Computed values

* In-Ga-O in the amorphous phase (In:Ga at. ratio 1:2), O atom (bonded to 1 In and 2 Ga; 2.64 Å from the defect) at an O vacancy (charge +2; the missing O was bonded to 1 In and 2 Ga; nearest metals Ga at 1.7 Å, Ga at 2.0 Å, In at 2.5 Å, Ga at 3.0 Å and Ga at 3.0 Å): HSE06 on r²SCAN geometries (remark: such values missed their lab check; a learned potential made the glass) ¹⁷O quadrupole coupling constant (C_Q) 5.81 MHz
* amorphous In-Ga oxide (In:Ga = 1:5), O atom (bonded to 2 Ga; 2.56 Å from the defect) at an O vacancy holding one H (charge +1; as H on metal; the missing O was bonded to 3 Ga; nearest metals Ga at 1.5 Å, Ga at 1.9 Å, Ga at 3.4 Å, Ga at 3.6 Å and Ga at 3.6 Å): HSE06 on r²SCAN geometries (remark: such values missed their lab check; a learned potential made the glass; includes a lasting rearrangement of the glass) ¹⁷O quadrupole coupling constant (C_Q) -7.72 MHz
* In-Zn-O in the amorphous phase (In:Zn at. ratio 5:1), O atom (bonded to 4 In; 2.66 Å from the defect) at an O vacancy (charge +2; the missing O was bonded to 4 In; nearest metals In at 2.4 Å, In at 2.4 Å, In at 2.5 Å, In at 2.6 Å and Zn at 3.7 Å): r²SCAN (remark: such values missed their lab check; a learned potential made the glass) ¹⁷O quadrupole coupling constant (C_Q) 2.23 MHz, asymmetry parameter of the nuclear quadrupole interaction 0.70
* amorphous In-Ga oxide (In:Ga = 3:1), O atom (bonded to 4 In; 3.74 Å from the defect) at an O vacancy (charge 0; the missing O was bonded to 3 In; nearest metals In at 1.6 Å, In at 2.2 Å, In at 2.6 Å, In at 2.8 Å and Ga at 3.0 Å): r²SCAN (remark: such values missed their lab check; a learned potential made the glass) ¹⁷O quadrupole coupling constant (C_Q) 2.49 MHz, asymmetry parameter of the nuclear quadrupole interaction 0.08
* amorphous mixed oxide of indium, gallium and zinc in the atomic proportions 1:4:1, O atom (bonded to 1 In and 2 Ga; 3.07 Å from the defect) at interstitial H (charge -1; as H on metal; nearest metals In at 1.8 Å, In at 3.0 Å, Ga at 3.1 Å, Ga at 3.2 Å and Ga at 3.2 Å): r²SCAN (remark: such values missed their lab check; a learned potential made the glass; usually not the lowest form at this charge; includes a lasting rearrangement of the glass) ¹⁷O quadrupole coupling constant (C_Q) 5.18 MHz, asymmetry parameter of the nuclear quadrupole interaction 0.10
* amorphous In-Ga oxide (In:Ga = 1:1), O atom (bonded to 1 In and 2 Ga at 1.82 to 2.22 Å), defect-free, quenched sample 6: LAK on r²SCAN geometries (remark: such values missed their lab check; a learned potential made the glass) ¹⁷O quadrupole coupling constant (C_Q) 4.45 MHz
* amorphous mixed oxide of indium, gallium and zinc in the atomic proportions 4:1:1, O atom (bonded to 4 In; 3.15 Å from the defect) at an O vacancy with one H 2.9 Å away (charge -1; as H on metal; the missing O was bonded to 3 In and 1 Zn; the metals nearest to the vacant site are In at 1.9 Å, In at 2.1 Å, Zn at 2.2 Å, In at 2.2 Å and In at 3.6 Å): LAK on r²SCAN geometries (remark: such values missed their lab check; a learned potential made the glass; it may ionize in a larger cell; metals trap two of the electrons, and in HSE06 such forms are almost never as stable as charge +1; the sign means little, as η is near 1) ¹⁷O quadrupole coupling constant (C_Q) -1.29 MHz
* In-Zn-O in the amorphous phase (In:Zn at. ratio 1:1), O atom (bonded to 3 In and 1 Zn; 3.05 Å from the defect) at an O vacancy holding one H (charge +1; as H on metal; the missing O was bonded to 2 In and 2 Zn; nearest metals Zn at 1.9 Å, In at 2.1 Å, Zn at 2.6 Å, In at 3.0 Å and In at 3.6 Å): LAK on r²SCAN geometries (remark: such values missed their lab check; a learned potential made the glass; the sign means little, as η is near 1) ¹⁷O quadrupole coupling constant (C_Q) 3.38 MHz